Computed values

r2SCAN with HSE06 band edges gives interstitial platinum (Pt(i)) in tetragonal BaTiO3 (space group P4mm, no. 99) (optimal growth conditions for doping, Pt at 0 eV on a chemical-potential scale where the pure element is 0) (remark: the perfect host is probably unstable at 0 K; a lower state may be missing; not checked against measurements) a defect formation energy of the +4 charge state for E_F at the valence band edge of -0.93 eV, a defect formation energy of the +3 charge state for E_F at the valence band edge of -0.51 eV, a defect formation energy of the +2 charge state for E_F at the valence band edge of 0.13 eV and a formation energy for E_F in the middle of the band gap of 3.44 eV.
transition-state theory on r2SCAN+rVV10 gives the etch step CCl4(g) → CCl3 (on 1 Ru) + Cl (on 1 Ru), where the CCl3 is held only through its Cl, with no bond from its C to the surface (CCl4 breaking its C-Cl bond) on RuO2 (110) surface, no adsorbates (1.18 nm² surface cell) (remark: not checked against measurements; r2SCAN+rVV10's magnetism here may be an artefact) a log10 k (k in s⁻¹) at 25 °C, starting from the adsorbed state of 8.1, a log10 k (k in s⁻¹) at 250 °C, starting from the adsorbed state of 10.3 and a log10 k (k in s⁻¹) at 600 °C, starting from the adsorbed state of 11.4.
r²SCAN predicts that argon hopping between interstitial positions in cubic ScAl (space group Pm-3m, no. 221) (3D migration, highest saddle point, Ar with 4 Sc + 3 Al neighbours, host Sc and Al atoms relaxed off-site) has a lower local-mode energy ħω_⊥ of argon transverse to the path (frozen host) of 26 meV and a vibrational quantum of Ar for the higher of two modes orthogonal to the reaction coordinate (rigid host) of 44 meV.
r2SCAN-D4/SMD//B3LYP-D4 with 12 explicit outer waters gives the aqueous equilibrium [AsO2(C2H3O2)(OH)]⁻ ⇌ [AsO3(C2H3O2)]²⁻ + H⁺ (ligand, in any protonation state: acetate) (remark: the same calculation in ωB97M-V/SMD missed its lab check; the method's mean absolute error on like measurements is 2.6 log units; a species may have a lower form) a pK_a at 25 °C of 6.8.
r2SCAN+rVV10 on rev-vdW-DF2 geometries gives an ordered monolayer of the carboxylic acid C11H5F17O2 (R-COOH → RCOO* + ½ H2, R = 1H,1H,2H,2H-perfluorodecyl) on bare Pt(111) substrate (2.5 × 10¹⁴ molecules/cm², 1 per cell) (remark: this kind of calculation missed its lab check; such changes were mostly too negative) a work function difference (coated minus uncoated) of 0.02 eV.
r2SCAN on r2SCAN+rVV10 geometries predicts that one triplet O2 molecule in amorphous SiOₓ with x = 1.75 (modelled as Si40O70) (at one cell's bottleneck, in a ring of 7 Si and 6 O atoms, centred 2.34 Å from the nearest atom of the undisturbed glass, closest contact O to O 2.63 Å) (remark: not checked against measurements; the glass is a bond-switching model; the search can miss sites where the gas takes an electron or reacts) has an E_a for permeation (highest transition state on the easiest route through the glass vs. the free gas) of 0.45 eV and a migration barrier from the lowest-energy site to the highest saddle point on the most favorable path through the glass of 0.54 eV.
r2SCAN-D4//ωB97X-D3(BJ) predicts that the gas-phase protolysis BBr2OCH3 + CH3OH → BBr(OCH3)2 + HBr has a reaction enthalpy ΔH_r (298 K) of -65.7 kJ mol⁻¹.
PBEsol predicts that the band of the rock of CH3 bonded to N (the 3rd highest in wavenumber of 3 such; 6 modes per cell) at the reacting site after the step O-H* + Hf(NMe2)4 → O-Hf(NMe2)3* + HNMe2 on β-phase Si3N4 (0001) surface with areal densities of 6.0 OH/nm² and 6.0 NH/nm² (cell area 1.5 nm²) (remark: such values missed their lab check in r2SCAN+rVV10; the product may have lower forms) has an intensity-weighted centroid of the harmonic frequencies of 1037 1/cm.
ωB97X-D3(BJ) gives the gas-phase ligand exchange Sb(N(CH3)2)3 + AlH3 → SbH(N(CH3)2)2 + AlH2(N(CH3)2) a ΔS_rxn at 298 K and 1 bar of 24.4 J/(mol K) and a ΔZPE_rxn of 7.0 kJ mol⁻¹.
ωB97M-V//r2SCAN+rVV10 gives the ligand transfer F* + SiHCl3 → Cl* + SiHFCl2, which hands Cl to a top La atom (originally bonded to 9 F) on (0001) LaF3 (1.33 nm² surface cell) (remark: not checked against measurements) a ΔE_min of the bound states found relative to the separated reactants of -1.45 eV.
HSE06-D3(BJ) on r2SCAN+rVV10 geometries predicts that one Si atom on free-standing graphene with a 21.8° tilt boundary of pentagons and heptagons (remark: r2SCAN+rVV10 missed the one such barrier measured; bonds of the sheet break open; a lower site may be missing; the atom probably desorbs more easily than it passes; partly strain, at r2SCAN+rVV10's lattice constant) has a barrier to cross the sheet from the site where it first adsorbs of 4.31 eV.
optB88-vdW//rev-vdW-DF2 gives the reaction SiI2* → SiI* + I* on Mo/Si-terminated tetragonal MoSi2(110) (remark: the same calculation in rev-vdW-DF2 missed its lab check; the saddle has no imaginary mode on a rigid slab) an activation energy from the adsorbed reactant of 0.01 eV and a saddle-point energy with respect to the gaseous reactant of -3.27 eV.
r2SCAN ΔSCF on r2SCAN+rVV10 geometries gives a W atom (in Cl4W; bonded to 4 Cl, and to 2 O of the surface) of the adsorbed product of the step O-H* + O-WCl5* → (O)2WCl4* + HCl (earlier: WCl6 binds at O-H and loses Cl as HCl) on a-SiO2 (4.1 OH/nm²) (adsorption density 0.69 nm⁻²) (remark: its lab check passed, but had no case like this; one small patch, and a learned potential made the glass; the surface is metastable, as it has a lower form; its calibration, in a metal, may not carry over; the product may have lower forms; less sure, as electrons probably drifted into a level that the hole pulls down; functionals disagree widely; less sure for a transition metal in a compound) a W 4f7/2 binding energy (referenced to the vacuum level of the adsorbate-free surface, calibrated to one measured line) of 42.38 eV.
r2SCAN on r2SCAN+rVV10 geometries predicts that a C atom (in C8H13Pt; bonded to 3 C and Pt) of reacted Pt(MeCp)Me3 (split into C8H13Pt (on Ge) and CH3 (on Ge)) on p(2×2) asymmetric-dimer reconstruction of clean Ge(100) (adsorption density 0.78 nm⁻²) (remark: other products may be lower) has a ground-state QTAIM charge of C of -0.07 e, a final-state Bader charge of C, including the core-hole charge of -1.20 e and an increase in the adsorbate's Bader electron population with the core hole (an overestimate of the charge transfer) of 0.33.
PBEsol ΔSCF on HSE06 geometries predicts that an added Si atom (bonded to 1 C at 1.98 Å and 3 Si at 2.18 to 2.32 Å; 2.0 Å into the 4H-SiC from the interface) at Si on C's site (charge 0; 2.0 Å into the 4H-SiC from the interface) in a stack of SiO2/4H-SiC(11-20) (remark: atoms' shifts narrowly missed their lab check; one small model of the interface; the frozen core made Si's shifts 12% too large in test molecules) has a Si 2p BE shift (reference: mean peak position inside defect-free 4H-SiC) of -1.59 eV, a Si 2p ΔBE (initial-state part, ref. mean BE inside 4H-SiC without the defect) of -1.23 eV and a core-hole relaxation contribution to the Si 2p chemical shift vs. the defect-free 4H-SiC interior average of -0.36 eV.
RPBE predicts that diffusion of the interstitial Cu along the Σ3 (111)[1-10] symmetric tilt grain boundary in rock-salt TiN (remark: not checked against measurements) has a segregation energy relative to the same defect in bulk TiN (negative = favourable) of -0.12 eV.
TASK on r2SCAN geometries gives Al:MgZnO2 (Pmc2₁) at [Al] = 6.6×10²⁰ cm⁻³, i.e. 3.12% of the Zn sites (ordered alloy, periodic dopants in charge state q = 0, undoped lattice parameters from r2SCAN, w/o SOC) (remark: not checked against measurements) a rigid-band E_F − E_CBM of the pure host at equal electron concentration of 0.687 eV and a N(E_F) of the undoped host with rigid bands filled to the same electron concentration of 1.6e+21 per eV per cm³.
r2SCAN on HSE06 geometries gives the magnesium–beryllium complex (Mg(Ga)–Be(Ga)) in β-Ga2O3 (charge -1, spin 1/2, on the Ga site with 4 O at a mean 1.84 Å and the Ga site with 6 O at a mean 2.00 Å, about C1 symmetry, nucleus: Mg with 6 O at 2.00 to 2.17 Å, part of the defect, 2.17 Å from the atom with the most spin) (remark: the isotropic part lacks core polarization) a ²⁵Mg isotropic hyperfine coupling constant of 1.63 MHz and a b(²⁵Mg) = (A∥ − a)/2 of -0.18 MHz.
HISS predicts that a Si dangling bond (backed by two N and one O) with the Si replaced by Sb, near the Si2N2O/Si(001) interface (depth in a-Si2N2O = 3.4 Å, relative to interface 2) (remark: one site in one model; shallow levels aren't counted) has a charge state of lowest formation energy over the whole Si band gap of 0.00 e.
G0W0@ωB97X-D3(BJ)//ωB97X-D3(BJ) gives gaseous Ge(vinyl)4 (name: tetravinylgermane) (remark: not checked against measurements) a binding energy of the occupied level numbered 12 from the HOMO, degenerate sets counted once of 23.9 eV and a binding energy of the occupied level numbered 13 from the HOMO, degenerate sets counted once of 24.4 eV.
r2SCAN+rVV10 on rev-vdW-DF2 geometries predicts that single Zr atom on free-standing monolayer 1H-TaS2 with one S of the top layer substituted by O (remark: this method missed its lab check; noisy, as this method makes the sheet falsely magnetic) has a binding energy at the most stable site, relative to the free atom (positive = bound) of 7.53 eV, an E_TS (through-sheet penetration, free atom = 0) of -3.92 eV, a ΔE at the most stable site, relative to an adatom on the defect-free sheet of -0.74 eV and an E_TS for penetration vs. adatom on the pristine sheet of 2.87 eV.
HSE06 on r2SCAN geometries gives a Zn atom (bonded to 5 O; 3.34 Å from the defect) at an O vacancy holding one H (charge +1; as H on metal; the missing O was bonded to 2 Ga and 1 Zn; nearest metals Ga at 1.8 Å, Ga at 1.9 Å, Zn at 2.2 Å, Ga at 2.9 Å and Zn at 3.4 Å) in amorphous multicomponent oxide with In, Ga and Zn cations in a mole ratio of 1:3:2 (remark: such values missed their lab check; a learned potential made the glass) a ⁶⁷Zn quadrupole coupling constant (C_Q) of -16.0 MHz.
PBEsol on HSE06 geometries predicts that cadmium incorporated on the aluminum sublattice (Cd(Al)) in AlN (charge 0, spin 1/2, about C3v symmetry, nucleus: Al with 4 N at 1.89 to 1.92 Å, 7.14 Å from the atom with the most spin) has a quadrupole coupling constant C_Q(²⁷Al) of 2.22 MHz and a net spin within the atom's Voronoi cell of 0.002 electrons.
PBEsol ΔSCF on HSE06 geometries gives a Ga atom (bonded to 3 N at 1.95 to 2.00 Å; 1.9 Å from the defect's centre; 6.3 Å into the GaN from the interface at the Ga face (0001) of GaN) at an N vacancy (charge 0; spin moment 1 μB; 6.2 Å into the GaN from the interface at the N face (000-1) of GaN) in a stack of pseudomorphic Al0.25Ga0.75N on GaN(0001) (remark: atoms' shifts narrowly missed their lab check; one small model of the interface; the alloy is an ordered stand-in) an initial-state contribution to the Ga 2p core-level shift relative to the mean line position inside defect-free GaN of 0.38 eV and a core-hole screening term in the gallium 2p photoemission shift from the mean line inside the GaN before the defect is introduced of -0.61 eV.
rev-vdW-DF2 gives an ordered monolayer of the thiol C11H24S (R-SH → RS* + ½ H2, R = undecyl) on bare Al(111) substrate (4.15 × 10¹⁴ molecules/cm², 2 per cell) (remark: not checked against measurements; a thicker slab binds a little more weakly) a reaction energy per molecule relative to the uncoated surface and gas-phase molecules (negative = favorable) of -2.07 eV and an areal reaction energy ΔE/A (uncoated surface and gas as reference, ΔE < 0 favorable) of -8.6 eV/nm².
r2SCAN+rVV10 predicts that a vacuum-separated ZrO2 (001) slab containing 6 cation planes and constructed from the antipolar orthorhombic structure (space group Pbca) (Miller indices referred to a 10.1 × 5.3 × 5.1 Å cell, 2 HF adsorbed per 53 Å² surface cell on each side) (remark: not checked against measurements) has a mean interplanar spacing of cation planes 1 and 2 over both film surfaces, indexed from each surface inwards of 2.478 Å, a mean interplanar spacing of cation planes 2 and 3 over both film surfaces, indexed from each surface inwards of 2.539 Å and a mean interplanar spacing of cation planes 3 and 4 over both film surfaces, indexed from each surface inwards of 2.534 Å.
LAK on r2SCAN geometries predicts that an H atom (neighbours Ga at 1.61 Å (which has 4 O), Zn at 1.87 Å (4 O); nearest O at 2.43 and 2.46 Å) at an O vacancy with one H 2.5 Å away (charge -1; as H on metal; the missing O was bonded to 2 Ga and 2 Zn; the metals nearest to the vacant site are Zn at 1.6 Å, Ga at 2.1 Å, Ga at 2.2 Å, Zn at 2.4 Å and Ga at 3.6 Å) in amorphous Ga-Zn oxide (Ga:Zn = 2:1) (remark: such values missed their lab check, which had only other elements; a learned potential made the glass; metals trap two of the electrons) has a ²H NMR quadrupolar coupling parameter C_Q of 0.081 MHz and an electric-field-gradient (EFG) asymmetry η of 0.23.
LAK on r2SCAN geometries predicts that an O atom (bonded to 3 In and 1 Zn; 3.13 Å from the defect) at an O vacancy with one H 2.2 Å away (charge -1; as H on metal; the missing O was bonded to 1 In, 1 Ga and 1 Zn; the metals nearest to the vacant site are In at 1.6 Å, Ga at 1.7 Å, Zn at 2.5 Å, Zn at 2.7 Å and Ga at 3.7 Å) in amorphous-phase InGaZnO4 (remark: such values missed their lab check; a learned potential made the glass; metals trap two of the electrons, and in HSE06 such forms are almost never as stable as charge +1; the sign means little, as η is near 1) has a ¹⁷O NMR quadrupolar coupling parameter C_Q of 2.50 MHz.
PBEsol on r2SCAN geometries gives an extra Zn in BPSG doped at 3 B and 2 P per 14 Si (in charge state +2, E_F = (E_VBM + E_CBM)/2, averaged over the most favourable site per cell) (remark: not checked against measurements; the glass is a bond-switching model) an E_sol (ref. bulk Zn) of 1.97 eV and an E_sol (ref. free Zn atom) of 0.38 eV.
PBEsol ΔSCF on r2SCAN+rVV10 geometries predicts that an F atom (bonded to 2 La of the surface) of reacted ClF3 (split into ClF (on La) and 2 × F (on La)) on clean h-La2O3(0001) surface (adsorption density 0.83 nm⁻²) (remark: not checked against measurements; other products may be lower; a little less sure, as it converged slowly) has an E_B(F 1s) minus mean E_B of the 3 F bonded to Cl in gaseous ClF3 of -4.50 eV.
rev-vdW-DF2 predicts that Co(Me-amd)2 adsorbed on Si-terminated CoSi2(111) precovered with 2.7 N(CH3)2 per nm² (1.49 nm² cell, Me-amd: N,N'-dimethylacetamidinate) (remark: an adsorbed state may be short-lived) has a d_max(Co-N) within the adsorbate of 2.27 Å.
RPBE on r2SCAN geometries gives Pd on Si's site in Mo3Si (space group Pm-3n) (remark: not checked against measurements) a dissolution energy of Pd with elemental bulk Pd and Si as reference states of 1.42 eV.